Calculated properties

Sr2GeO4 in I4/mmm | HSE06+BSE | refractive index n at 589 nm with electron-hole interaction 1.984
Al1 B2 N8 Sc5 in P3m1, at 3 GPa | HSE06+BSE | refractive index n at 589 nm with electron-hole interaction 2.634
Zn3P2O8 in Cmce | HSE06+BSE | refractive index n at 589 nm with electron-hole interaction 1.792
B2 Ge2 H12 N2 in P21/c, at 2 GPa | G0W0+BSE | refractive index n at 589 nm with electron-hole interaction 1.950
2H delafossite silver aluminate, +4.5% shear strain between [0001] and [11-20] | HSE06+BSE | refractive index n at 589 nm with electron-hole interaction 2.470
YLuAl2O6 in P-3m1, +2% uniaxial strain along [1-100] | HSE06+BSE | refractive index n at 589 nm with electron-hole interaction 1.980
Br1 Cl1 H4 Hg2 N2 in Pmm2, -2.4% biaxial strain in the (001) plane | HSE06+BSE | refractive index n at 589 nm with electron-hole interaction 2.131
Al1 Ga2 N3 in P3m1 | G0W0+BSE | refractive index n at 589 nm with electron-hole interaction 2.219